| formula | symmetry | system | method | remark | result |
|---|---|---|---|---|---|
| sapphire (alumina) | - | Hf_Al-N_O, net charge 0 e | r²SCAN | such values missed their lab check | oxygen 1s initial-state core-level shift (CLS) in binding energy with respect to the pristine crystal, for the one atom with the lower value among 2 inequivalent types 3.2 Å from the center of the defect -0.15 eV; O 1s BE shift vs. defect-free bulk in the initial-state approximation (single atom 3.2 Å from the defect centre, higher-valued of 2 environments at this distance) -0.04 eV; initial-state O 1s core-level binding energy shift relative to the pristine crystal for an atom 3.6 Å from the defect center 0.02 eV; initial-state O 1s core-level binding energy shift relative to the pristine crystal for an atom 3.7 Å from the defect center -0.19 eV; initial-state O 1s core-level binding energy shift relative to the pristine crystal for an atom 5.6 Å from the defect center 0.13 eV |
| HfZrO4 | Pc | C on O's site next to Ta on Hf's site, polar orthorhombic phase, Hf and Zr in alternate (001) planes, charge -3, on the O site with 2 Hf at 2.13 to 2.25 Å and 2 Zr at 2.13 to 2.26 Å | r²SCAN | such values missed their lab check | oxygen 1s initial-state core-level shift (CLS) in binding energy with respect to the pristine crystal, for the one atom with the lower value among 2 inequivalent types 2.2 Å from the center of the defect -0.40 eV; O 1s BE shift vs. defect-free bulk in the initial-state approximation (single atom 2.2 Å from the defect centre, higher-valued of 2 environments at this distance) -0.08 eV; initial-state O 1s core-level binding energy shift relative to pristine bulk for an atom 2.7 Å from the defect center (3rd highest value among 3 inequivalent site types at that distance) -0.87 eV; initial-state O 1s core-level binding energy shift relative to the pristine crystal for an atom 2.7 Å from the defect center (2nd highest value among 3 inequivalent site types at that distance) -0.57 eV; initial-state ΔEB(O 1s), defective minus perfect crystal, for a single atom 2.7 Å from the defect centre (highest signed value of 3 site types there) -0.31 eV; initial-state O 1s core-level binding energy shift relative to the pristine crystal for an atom 3.0 Å from the defect center -0.22 eV |
| rhombohedral LaAlO3 | R-3c | F on O's site next to Sr on La's site, charge 0 | r²SCAN | such values missed their lab check | mean initial-state O 1s binding energy shift of 4 atoms at 2.4 Å from the defect centre, relative to the pristine crystal 0.00 eV; mean initial-state O 1s binding energy shift of 4 atoms at 3.4 Å from the defect centre, relative to the pristine crystal -0.15 eV; mean initial-state O 1s binding energy shift of 4 atoms at 3.5 Å from the defect centre, relative to the pristine crystal 0.07 eV; mean initial-state O 1s binding energy shift of 2 atoms at 4.2 Å from the defect centre, relative to the pristine crystal 0.13 eV |
| monoclinic hafnium oxide | - | Ca_Hf-Fᵢ, net charge -3 e | r²SCAN | such values missed their lab check | initial-state O 1s core-level binding energy shift relative to the pristine crystal for an atom 4.0 Å from the defect center -0.74 eV |
| wurtzite beryllium oxide | - | B_Be-Hᵢ, net charge 0 e | r²SCAN | such values missed their lab check | initial-state O 1s core-level binding energy shift relative to the pristine crystal for an atom 1.6 Å from the defect center 0.96 eV; mean initial-state O 1s binding energy shift of 2 atoms at 1.7 Å from the defect centre, relative to the pristine crystal 0.86 eV; oxygen 1s initial-state core-level shift (CLS) in binding energy with respect to the pristine crystal, for the one atom with the lower value among 2 inequivalent types 2.3 Å from the center of the defect -0.09 eV; initial-state O 1s core-level binding energy shift relative to the pristine crystal, averaged over 2 atoms at 2.3 Å from the defect center (higher value of 2 inequivalent site types at that distance) 0.06 eV; initial-state O 1s core-level binding energy shift relative to the pristine crystal for an atom 3.0 Å from the defect center -1.36 eV |
| baddeleyite (zirconia) | - | F_O-Ga_Zr, 0 charge state, on the oxygen site with 3 zirconium neighbors between 2.05 and 2.16 Å | r²SCAN | such values missed their lab check | O 1s BE shift vs. defect-free bulk in the initial-state approximation (single atom 3.3 Å from the defect centre, higher-valued of 2 environments at this distance) 0.07 eV; initial-state O 1s core-level binding energy shift relative to the pristine crystal for an atom 3.6 Å from the defect center -0.03 eV; oxygen 1s initial-state chemical shift in binding energy, referenced to the perfect lattice and averaged over the 2 atoms in the lower-valued of 2 distinct sets lying 3.7 Å from the centre of the defect 0.04 eV; O 1s BE shift vs. defect-free bulk in the initial-state approximation (single atom 3.7 Å from the defect centre, higher-valued of 2 environments at this distance) 0.08 eV; initial-state O 1s core-level binding energy shift relative to the pristine crystal for an atom 4.9 Å from the defect center 0.12 eV; initial-state O 1s core-level binding energy shift relative to the pristine crystal for an atom 5.0 Å from the defect center 0.11 eV |
| hexagonal lanthanum oxide | - | point defect Cu_La, net charge 0 e | r²SCAN | such values missed their lab check | oxygen 1s initial-state chemical shift in binding energy, referenced to the perfect lattice and averaged over the 3 atoms in the lower-valued of 2 distinct sets lying 2.0 Å from the centre of the defect 0.70 eV; O 1s BE shift vs. defect-free bulk in the initial-state approximation (single atom 2.0 Å from the defect centre, higher-valued of 2 environments at this distance) 0.94 eV; initial-state O 1s core-level binding energy shift relative to the pristine crystal for an atom 2.9 Å from the defect center -0.44 eV; mean initial-state O 1s binding energy shift of 2 atoms at 3.4 Å from the defect centre, relative to the pristine crystal -0.31 eV; initial-state O 1s core-level binding energy shift relative to the pristine crystal for an atom 3.9 Å from the defect center -0.01 eV; mean initial-state O 1s binding energy shift of 2 atoms at 4.1 Å from the defect centre, relative to the pristine crystal 0.05 eV |
| bixbyite In2O3 | Ia-3 | Ti on In's site next to a vacancy of In, charge -2, on the In site with 6 O at 2.18 Å and the In site with 6 O at 2.13 to 2.23 Å | r²SCAN | such values missed their lab check | oxygen 1s initial-state core-level shift (CLS) in binding energy with respect to the pristine crystal, for the one atom with the lower value among 2 inequivalent types 1.5 Å from the center of the defect -1.05 eV; O 1s BE shift vs. defect-free bulk in the initial-state approximation (single atom 1.5 Å from the defect centre, higher-valued of 2 environments at this distance) -0.79 eV; initial-state O 1s core-level binding energy shift relative to pristine bulk for an atom 2.8 Å from the defect center (3rd highest value among 3 inequivalent site types at that distance) -1.45 eV; initial-state O 1s core-level binding energy shift relative to the pristine crystal for an atom 2.8 Å from the defect center (2nd highest value among 3 inequivalent site types at that distance) -0.74 eV; initial-state ΔEB(O 1s), defective minus perfect crystal, for a single atom 2.8 Å from the defect centre (highest signed value of 3 site types there) -0.60 eV; initial-state O 1s core-level binding energy shift relative to the pristine crystal for an atom 3.0 Å from the defect center -1.49 eV |
| zircon (ZrSiO₄) | - | point defect P_Si, net charge -1 e | r²SCAN | such values missed their lab check | initial-state O 1s core-level binding energy shift relative to the pristine crystal for an atom 3.5 Å from the defect center -0.13 eV; mean initial-state O 1s binding energy shift of 2 atoms at 3.6 Å from the defect centre, relative to the pristine crystal -0.34 eV; initial-state O 1s core-level binding energy shift relative to the pristine crystal for an atom 3.9 Å from the defect center -0.43 eV; oxygen 1s initial-state core-level shift (CLS) in binding energy with respect to the pristine crystal, for the one atom with the lower value among 2 inequivalent types 4.6 Å from the center of the defect -0.69 eV; O 1s BE shift vs. defect-free bulk in the initial-state approximation (single atom 4.6 Å from the defect centre, higher-valued of 2 environments at this distance) -0.49 eV |
| tetragonal germanium dioxide | - | Al_Ge-Sb_Ge, net charge 0 e | r²SCAN | such values missed their lab check | mean initial-state O 1s binding energy shift of 2 atoms at 1.2 Å from the defect centre, relative to the pristine crystal -0.13 eV; mean initial-state O 1s binding energy shift of 2 atoms at 2.4 Å from the defect centre, relative to the pristine crystal -0.54 eV; mean initial-state O 1s binding energy shift of 2 atoms at 2.5 Å from the defect centre, relative to the pristine crystal 0.43 eV; mean initial-state O 1s binding energy shift of 2 atoms at 3.1 Å from the defect centre, relative to the pristine crystal -0.66 eV; mean initial-state O 1s binding energy shift of 2 atoms at 3.2 Å from the defect centre, relative to the pristine crystal 0.41 eV; mean initial-state O 1s binding energy shift of 2 atoms at 3.7 Å from the defect centre, relative to the pristine crystal 0.07 eV |
| HfSiO4 | I41/amd | vacancy of Hf next to a vacancy of O, charge 0 | r²SCAN | such values missed their lab check | initial-state O 1s core-level binding energy shift relative to the pristine crystal for an atom 2.3 Å from the defect center -0.65 eV; oxygen 1s initial-state core-level shift (CLS) in binding energy with respect to the pristine crystal, for the one atom with the lower value among 2 inequivalent types 2.4 Å from the center of the defect -1.52 eV; O 1s BE shift vs. defect-free bulk in the initial-state approximation (single atom 2.4 Å from the defect centre, higher-valued of 2 environments at this distance) 2.01 eV; oxygen 1s initial-state core-level shift (CLS) in binding energy with respect to the pristine crystal, for the one atom with the lower value among 2 inequivalent types 2.5 Å from the center of the defect -1.36 eV; O 1s BE shift vs. defect-free bulk in the initial-state approximation (single atom 2.5 Å from the defect centre, higher-valued of 2 environments at this distance) -0.92 eV; initial-state Si 2p core-level binding energy shift relative to the pristine crystal for an atom 2.9 Å from the defect center -0.64 eV |
| rutile (titanium dioxide) | - | F_O-V_O, net charge +3 e | r²SCAN | such values missed their lab check | initial-state O 1s core-level binding energy shift relative to the pristine crystal for an atom 2.1 Å from the defect center 0.06 eV; initial-state O 1s core-level binding energy shift relative to the pristine crystal for an atom 2.4 Å from the defect center 0.11 eV; initial-state O 1s core-level binding energy shift relative to the pristine crystal for an atom 2.5 Å from the defect center 0.01 eV; initial-state O 1s core-level binding energy shift relative to the pristine crystal for an atom 2.6 Å from the defect center -0.02 eV; initial-state O 1s core-level binding energy shift relative to the pristine crystal for an atom 3.1 Å from the defect center 0.20 eV; initial-state O 1s core-level binding energy shift relative to the pristine crystal for an atom 3.2 Å from the defect center 0.50 eV |
| cubic yttrium oxide | Ia3̄, cubic | Al_Y-N_O, +3 charge state, on the yttrium site with 6 oxygen neighbors between 2.25 and 2.33 Å | r²SCAN | such values missed their lab check | initial-state O 1s core-level binding energy shift relative to the pristine crystal for an atom 3.9 Å from the defect center 0.88 eV; initial-state O 1s core-level binding energy shift relative to the pristine crystal for an atom 4.1 Å from the defect center 0.92 eV |
| beta-gallium oxide | C2/m, monoclinic | point defect Br_O, +1 charge state, on the oxygen site with 3 gallium neighbors between 1.84 and 1.94 Å | r²SCAN | such values missed their lab check | mean initial-state O 1s binding energy shift of 2 atoms at 2.8 Å from the defect centre, relative to the pristine crystal 0.20 eV; mean initial-state O 1s binding energy shift of 2 atoms at 2.9 Å from the defect centre, relative to the pristine crystal 0.35 eV; oxygen 1s initial-state core-level shift (CLS) in binding energy with respect to the pristine crystal, for the one atom with the lower value among 2 inequivalent types 3.0 Å from the center of the defect 0.49 eV; O 1s BE shift vs. defect-free bulk in the initial-state approximation (single atom 3.0 Å from the defect centre, higher-valued of 2 environments at this distance) 0.61 eV; oxygen 1s initial-state chemical shift in binding energy, referenced to the perfect lattice and averaged over the 2 atoms in the lower-valued of 2 distinct sets lying 3.1 Å from the centre of the defect 0.34 eV; initial-state O 1s core-level binding energy shift relative to the pristine crystal, averaged over 2 atoms at 3.1 Å from the defect center (higher value of 2 inequivalent site types at that distance) 0.55 eV |
| α-tin monoxide | P4/nmm, tetragonal | Y_Sn-V_Sn, net charge -1 e | r²SCAN | such values missed their lab check | initial-state O 1s core-level binding energy shift relative to the pristine crystal for an atom 0.7 Å from the defect center -0.90 eV; initial-state O 1s core-level binding energy shift relative to the pristine crystal for an atom 2.7 Å from the defect center -0.80 eV; initial-state O 1s core-level binding energy shift relative to the pristine crystal for an atom 3.2 Å from the defect center -0.43 eV; initial-state O 1s core-level binding energy shift relative to the pristine crystal for an atom 3.3 Å from the defect center -0.30 eV; oxygen 1s initial-state core-level shift (CLS) in binding energy with respect to the pristine crystal, for the one atom with the lower value among 2 inequivalent types 3.4 Å from the center of the defect -0.29 eV; O 1s BE shift vs. defect-free bulk in the initial-state approximation (single atom 3.4 Å from the defect centre, higher-valued of 2 environments at this distance) -0.17 eV |